AsB in Fmm2, two-dimensional (2D) nanosheet, thickness of 2 layers / rVV10 (remark: doubtful: the cell's symmetry or starting geometry may have kept it from a lower structure) / ionization potential: 4.83 eV
CGe$_7$ in P$\bar{3}$m1 / DFT (PBE) / density of states within about 0.4 eV of the Fermi energy: 0.126 states/eV per atom
Al$_2$As$_3$In in Cmc2$_1$ / DFT (PBEsol) / formation energy from the elements: -0.35 eV per atom
CHf, (110) surface slab, ≈14 Å thick, Hf → Ta substitution at the outermost Hf sites / DFT (PBEsol) / density of states within about 0.2 eV of the Fermi energy: 0.315 states/eV per atom
ordered CdS$_{0.5}$Te$_{0.5}$ in P3m1 / PET-MAD-S 1.6 (machine-learned potential) / volume: 30.0 Å³ per atom
orthorhombic La$_2$O$_7$Ti$_2$ in Cmc2$_1$, substitutional gallium impurity at the titanium site ($\mathrm{Ga_{Ti}}$) (site 2 of 2), sublattice concentration 1/8 / DFT (PBEsol) / substitutional energy: 6.12 eV
Cr$_2$MgO$_4$ in I4$_1$/amd, neutral chromium monovacancy ($\mathrm{V_{Cr}}$), 28-atom supercell / DFT (PBE) / net magnetic moment of the simulation cell (spin only): 1.999 Bohr magnetons / max. atomic spin moment m$_s$: 2.714 Bohr magnetons
ScAlSb2 in R3m, Ca substituting for Sc, 1 in 7 / DFT (PBE) / unit-cell parameter a: 4.449 Å / c-axis lattice parameter: 23.47 Å / doped-site bond distance d$_{avg}$, averaged over the 4 nearest neighbours: 3.099 Å / atomic volume change ΔΩ/Ω$_0$: 1.053 %
N$_3$NbTi$_2$ in Immm / DFT (PBEsol) / density of states within about 0.4 eV of the Fermi energy: 0.440 states/eV per atom
ordered Cd$_{0.75}$Zn$_{0.25}$Te in P$\bar{4}$3m, substitutional gallium impurity at the zinc site ($\mathrm{Ga_{Zn}}$), sublattice concentration 1/4 / DFT (r2SCAN) / substitutional energy: 1.09 eV
Ge$_2$S$_5$Sc$_2$ in P$\bar{3}$m1 / DFT (LDA) / calculated bandgap: 0.87 eV
rocksalt ClNa, (0 0 1) face, t$_{film}$ = 8.4 Å / vdW-DF-cx / EA: 1.12 eV [observed: ClNa (Fm-3m): electron affinity 0.5 eV (single crystal, from Ag vacuum threshold minus Ag contact barrier, internal photoemission threshold)]
O$_2$Sn in P3$_2$21, (0001) face, t$_{film}$ = 8.5 Å / PBE+D3 / EA: 5.63 eV [observed: O2Sn (P42/mnm): electron affinity 5 eV]
MgCu in P4mm / DFT (PBEsol) (remark: doubtful) / density of states within about 0.2 eV of the Fermi energy: 0.330 states/eV per atom
Al$_2$InO$_6$Sc in P2$_1$/c, (0 0 1) face, t$_{film}$ = 5.1 Å / DFT (r2SCAN) / ionization potential: 6.59 eV
ordered Ga$_{0.75}$Al$_{0.25}$P$_{0.5}$As$_{0.5}$ in R3m, neutral native phosphorus interstitial ($\mathrm{P_{i}}$), vs. pure elements, 32 atoms/cell / WC (remark: doubtful: it includes the strain energy of another functional's geometry) / E$_f$: 2.90 eV